{"compound": "a-SiO₂ slab with 4.1 surface OH per nm²", "system": "reaction O-H* + Mo(NtBu)2(NMe2)2 → O-Mo(NtBu)2(NMe2)* + HNMe2 (Mo(NtBu)2(NMe2)2 = bis(tert-butylimido)bis(dimethylamido)molybdenum) at a full inhibitor layer of acetic acid (bound by AcOH + OH* → C2H3O2* + H2O; 3.4 per nm²), less one molecule per cell,, A = 1.45 nm², P = 10 Pa", "method": "transition-state theory on ωB97M-V//r2SCAN+rVV10", "remark": "not checked against measurements; an unconfirmed saddle; one patch of a glass that a learned potential made; the separated products may be too high; the slab has a lower form; with estimated vibrations", "log10 of the net rate per site in s⁻¹ at 150 °C, ignoring competing reactions": 4.1, "log10 of the net rate per site in s⁻¹ at 250 °C, ignoring competing reactions": 3.8, "log10 of the net rate per site in s⁻¹ at 350 °C, ignoring competing reactions": 2.9}